Calculated properties

Compound  Symmetry  Case  Method  Remark  Substitutional energy [eV]
Nb3Mo3CoAl  R3  Pd substituting for Co, 1 in 4  PBEsol  -  -0.34
trigonal Cd3Zn5O8  P3m1, trigonal  Al on the Zn site (site 5 of 5), 1/15 substitution  r2SCAN  -  -3.51
monoclinic WO3  P21/c, monoclinic  Sn on the W site (site 1 of 2), 1/8 substitution  LDA  doubtful: it includes the strain energy of another functional's geometry  6.44
orthorhombic TiTaAl4  Cmcm, orthorhombic  Ag on the Ti site, 1/6 substitution  PET-MAD-S 1.6 (machine-learned potential)  -  1.92
orthorhombic Ag2CdGeS4  Pmn21, orthorhombic  Hg on the Cd site, 1/4 substitution  r2SCAN  -  1.19
tetragonal ScRh2Ni  P4/mmm, tetragonal  Pt on the Ni site, 1/8 substitution  SevenNet-l3i5 (machine-learned potential)  -  -0.75
cubic Cr3Ge  Pm-3n, cubic  Si on the Ge site, 1/8 substitution  SCAN+rVV10  doubtful: it includes the strain energy of another functional's geometry  -0.65
IrSF  -  Pb on the Ir site in a sheet, 1/12 substitution  PBEsol  -  -0.37
hexagonal Sc4SbS3  P63/mmc, hexagonal  Pb on the Sb site, 1/6 substitution  LDA  doubtful: it includes the strain energy of another functional's geometry  1.03
tetragonal In4BiTe2  I41/amd, tetragonal  Sn on the Bi site, 1/4 substitution  MS0  doubtful: it includes the strain energy of another functional's geometry  0.13
monoclinic Ag3Te2  P2, monoclinic  Au on the Ag site (10-fold site), 1/18 substitution  r2SCAN  -  0.17
CuSbF6  Fm-3m  Ti substituting for Sb, 1 in 4  PBEsol  -  -5.54
monoclinic Na3AlF6  P21/c, monoclinic  Pb on the Al site, 1/4 substitution  WC  doubtful: it includes the strain energy of another functional's geometry  7.56
ScVO4  Cmcm  Ta substituting for V, 1 in 6  PBEsol  -  -0.80
monoclinic InSbF6  C2/m, monoclinic  Pb on the In site, 1/4 substitution  SevenNet-l3i5 (machine-learned potential)  doubtful: it relaxed to a cell whose proportions differ from the given one's by over 8%  0.95
trigonal Nb2C  P-3m1, trigonal  Ge on the C site, 1/9 substitution  BEEF-vdW  -  3.98